{"formula": "diffusion of the Co self-interstitial along the Σ5 (310)[001] symmetric tilt grain boundary in fluorite CoSi2", "xc": "r2SCAN", "remark": "not checked against measurements", "E_segr vs the same defect in bulk CoSi2 (<0 = bound) [eV]": -0.19}
{"formula": "diffusion of the Si self-interstitial along the coincidence interface of Si-terminated CoSi2(111) with β-Si3N4(0001)", "case": "matched at 4:1 surface cells, rotated by 0°, Si3N4 strained by -1.2% and -1.2%", "xc": "PBEsol", "remark": "the same calculation in r2SCAN missed its lab check; an idealized interface; the defect's lowest form includes an antisite, and might come apart", "E_segr vs the same defect in bulk CoSi2 (<0 = bound) [eV]": -0.66}
{"formula": "diffusion of the Si self-interstitial along the coincidence interface of Si-terminated CoSi2(111) with Ru(0001)", "case": "matched at 7:13 surface cells, rotated by 5.2°, Ru strained by 2% and 2%", "xc": "RPBE", "remark": "the same calculation in r2SCAN missed its lab check; an idealized interface; metastable, as the host can rebuild around the defect; the defect's lowest form includes an antisite, and might come apart", "E_segr vs the same defect in bulk CoSi2 (<0 = bound) [eV]": -1.50}
{"formula": "diffusion of the Si self-interstitial along the coincidence interface of Si-terminated CoSi2(111) with two sheets of graphene", "case": "matched at 3:7 surface cells, rotated by 10.9°, graphene strained by 0.1% and 0.1%", "xc": "RPBE+D4", "remark": "the same calculation in r2SCAN missed its lab check; an idealized interface; the defect's lowest form includes an antisite, and might come apart; its dispersion energy is unsure", "E_segr vs the same defect in bulk CoSi2 (<0 = bound) [eV]": -1.80}
{"formula": "diffusion of the Co vacancy along the coincidence interface of Si-terminated CoSi2(111) with Ti(0001)", "case": "matched at 7:12 surface cells, rotated by 10.9°, Ti strained by -2.2% and -2.2%", "xc": "RPBE", "remark": "the same calculation in r2SCAN missed its lab check; an idealized interface; may depend on the cell's width; metastable, as the host can rebuild around the defect; not relaxed in its magnetic state; the interface was relaxed in a higher electronic state", "E_segr vs the same defect in bulk CoSi2 (<0 = bound) [eV]": -0.26}
{"formula": "diffusion of the Co vacancy along the coincidence interface of Si-terminated CoSi2(111) with bcc Ta(110)", "case": "matched at 5:8 surface cells, rotated by 24.7°, Ta strained by 0.5% and -1.5%", "xc": "r2SCAN", "remark": "this method missed its lab check; an idealized interface", "E_segr vs the same defect in bulk CoSi2 (<0 = bound) [eV]": -1.08}